When Nb4W3Mo2 (P-3m1) is calculated with PET-OMAD-S (machine-learned potential), the mean atomic volume is 16.4 Å³/atom.